DFT results

According to r²SCAN, the calcium gold arsenide CaAu2As2 (I4/mmm) has an atomic volume of 21.2 A^3/atom.

According to r2SCAN+rVV10, Sn2BiSbSe5 (R3m) has a lowest zone-center optical phonon frequency (negative if imaginary) of 24.33 1/cm.

At the HSE06 level, the potassium gallium telluride KGaTe2 (I4/mcm) shows an atomic volume of 32.9 A^3/atom.

At the GGA-PBEsol level, In2Ga2As3Sb (P3m1) ((0001) biaxial strain, ε = +1%) shows a lowest zone-center optical phonon frequency (negative if imaginary) of 28.26 1/cm.